Calculated properties

We ran LDA on tetragonal K2HgGeSe4(100) surface (#121) (film thickness 15.9 Å) (remark: doubtful: it includes the strain energy of another functional's geometry) and found that its surface formation energy is 0.29 J/m². We ran r²SCAN+rVV10 on Fe3Ni2 (Pmna) (remark: doubtful: it includes the strain energy of another functional's geometry) and found that its formation energy from the elements is -0.01 eV per atom.